Calculated properties

1. the reaction AlH(N(CH3)2)2* → AlH(N(CH3)2)* + N(CH3)2* on Al-terminated D023-ZrAl3(110): rev-vdW-DF2 transition-state Al–N bond length for the bond being broken 3.14 angstrom, abs(ν_imag) at the TS, rigid slab 123 cm-1, q_Bader(ads) at the TS -1.55 e, ΔZPE‡ (forward) -0.08 eV